Simulation summary

r2SCAN predicts that SiC2 (Pna21) has a density of 3.13 g/cm³, an energy above competing phases of 432 meV/atom and a cohesive energy of 6.40 eV/atom.